Calculated properties

Within DFT (PBE), a two-dimensional structure of FeBiSbTe₄ is found to have a density of states within about 0.2 eV of the Fermi level of 0.580 states/eV per atom, a spin polarisation near the Fermi level of -57.56 % and a largest spin moment on one atom of 3.300 μB. LaPd₅ (space group P6/mmm) (-1.5% biaxial strain in the (0001) plane) was studied in DFT (PBEsol), where its density of states within about 0.2 eV of the Fermi level equals 0.783 states/eV per atom.